Compound	Space group	Case	Theory	Remark	Net p spin on the atom (in its PAW sphere) [electrons]
AlN (aluminum nitride)	-	magnesium–magnesium complex ($\mathrm{Mg_{Al}}$–$\mathrm{Mg_{Al}}$), charge -1, spin 1/2, about Cs symmetry, nucleus: N with 3 Al at 1.85 to 1.87 Å and 1 Mg at 2.06 Å, 3.12 Å from the atom with the most spin	HSE06 hybrid DFT	-	0.057
beta-silicon nitride	#176	palladium incorporated on the silicon sublattice ($\mathrm{Pd_{Si}}$), charge -3, spin 1/2, about C1 symmetry, nucleus: N with 3 Si at 1.72 to 1.77 Å, 3.14 Å from the atom with the most spin	HSE06 hybrid DFT	-	0.011
monoclinic zirconium dioxide	-	chlorine–germanium complex ($\mathrm{Cl_{O}}$–$\mathrm{Ge_{Zr}}$), charge 0, spin 1/2, on the O site with 3 Zr at a mean 2.09 Å, about C1 symmetry, nucleus: O with 3 Zr at 2.11 to 2.19 Å, 2.49 Å from the atom with the most spin	HSE06 hybrid DFT	this charge is never the stable one	0.027
GaN (gallium(III) nitride)	-	calcium–vacancy complex ($\mathrm{Ca_{Ga}}$–$\mathrm{V_{N}}$), charge +1, spin 1/2, about Cs symmetry, nucleus: N with 4 Ga at 1.90 to 1.97 Å, 1.9 Å from the atom with the most spin, mean of 2 alike	HSE06 hybrid DFT	-	0.021
ordered Hf$_{0.5}$Zr$_{0.5}$O$_2$	#7	tungsten–yttrium complex ($\mathrm{W_{Hf}}$–$\mathrm{Y_{Zr}}$), polar orthorhombic phase, Hf and Zr in alternate (001) planes, charge -1, spin 1, about C1 symmetry, nucleus: O with 1 W at 2.05 Å, 1 Hf at 2.14 Å and 1 Zr at 2.16 Å, 2.05 Å from the atom with the most spin	HSE06 hybrid DFT	-	0.016
monoclinic hafnia	#14	lutetium–lutetium complex ($\mathrm{Lu_{Hf}}$–$\mathrm{Lu_{Hf}}$), charge -1, spin 1/2, about C1 symmetry, nucleus: O with 3 Hf at 2.05 to 2.15 Å, 2.68 Å from the atom with the most spin	HSE06 hybrid DFT	this charge is never the stable one	0.065
HfSiO4	I41/amd	P on Si's site next to Si on Hf's site, charge 0, spin 1/2, about C1 symmetry, nucleus: O with 2 Si at 1.66 to 1.77 Å and 1 Hf at 2.29 Å, 1.77 Å from the atom with the most spin	HSE06 hybrid DFT	-	0.037
MgO (magnesia)	-	rhodium incorporated on the magnesium sublattice ($\mathrm{Rh_{Mg}}$), charge 0, spin 1/2, about D4h symmetry, nucleus: O with 5 Mg at 2.09 to 2.13 Å and 1 Rh at 2.12 Å, 2.12 Å from the atom with the most spin, mean of 4 alike	HSE06 hybrid DFT	-	0.004
h-boron nitride	-	magnesium–vacancy complex ($\mathrm{Mg_{B}}$–$\mathrm{V_{N}}$), at the measured lattice, charge +1, spin 1/2, about Cs symmetry, nucleus: N with 3 B at 1.44 to 1.45 Å, 2.45 Å from the atom with the most spin, mean of 2 alike	HSE06 hybrid DFT	-	0.021
alpha-aluminum oxide	-	zinc–hydrogen complex ($\mathrm{Zn_{Al}}$–$\mathrm{H_{i}}$), charge +2, spin 1, about C1 symmetry, nucleus: O with 4 Al at 1.88 to 2.03 Å, 4.46 Å from the atom with the most spin	HSE06 hybrid DFT	-	0.148
cassiterite (stannic oxide)	-	aluminum–tantalum complex ($\mathrm{Al_{Sn}}$–$\mathrm{Ta_{Sn}}$), charge +1, spin 1/2, about Cs symmetry, nucleus: O with 1 Al at 2.03 Å and 2 Sn at 2.21 to 2.25 Å, with the most spin	HSE06 hybrid DFT	-	0.699
monoclinic gallium(III) oxide	-	lithium–sulfur complex ($\mathrm{Li_{Ga}}$–$\mathrm{S_{O}}$), charge +1, spin 1/2, on the Ga site with 4 O at a mean 1.84 Å and the O site with 3 Ga at a mean 1.91 Å, about C1 symmetry, nucleus: O with 1 S at 1.59 Å, 1 Ga at 1.94 Å and 1 Li at 1.94 Å, 1.59 Å from the atom with the most spin	HSE06 hybrid DFT	this charge is never the stable one	0.116
hexagonal lanthana	#164	vanadium incorporated on the lanthanum sublattice, charge 0, spin 1, about C3v symmetry, nucleus: O with 1 V at 1.91 Å and 3 La at 2.51 to 2.57 Å, 1.91 Å from the atom with the most spin, mean of 3 alike	HSE06 hybrid DFT	-	-0.004
alpha-quartz silicon dioxide	-	tellurium incorporated on the oxygen sublattice ($\mathrm{Te_{O}}$), charge +1, spin 1/2, about C1 symmetry, nucleus: O with 2 Si at 1.61 to 1.62 Å, 2.97 Å from the atom with the most spin	HSE06 hybrid DFT	-	0.009